Calculated properties

We ran r2SCAN with semicore states on an O atom (bonded to 2 In and 1 Ga at 1.84 to 2.08 Å) in amorphous InGaZnO4 of low density (4.75 g/cm³) (defect-free, quenched sample 2) (remark: such values missed their lab check; a learned potential made the glass) and found that its quadrupole coupling C_Q of ¹⁷O is 4.74 MHz.